DFT results

We ran r2SCAN ΔSCF on r2SCAN+rVV10 geometries on an F atom (in C4F5; bonded to C; F-C 1.30 Å; one of 2 alike) of reacted hexafluorobutadiene (split into C4F5 (on Hf and O) and F (on Hf)) on bare monoclinic HfO2(-111) (coverage 0.76 per nm²) (remark: not checked against measurements; other products may be lower) and found that its ΔBE F 1s vs. gaseous C<sub>4</sub>F<sub>6</sub> reference (F bonded to C, r(F–C) 1.31 Å) is -1.11 eV, its initial-state part of the F 1s shift (relative to F bonded to C in gaseous C4F6, F-C 1.31 Å) is -0.11 eV and its final-state (screening) part of the F 1s shift (relative to F bonded to C in gaseous C4F6, F-C 1.31 Å) is -1.00 eV.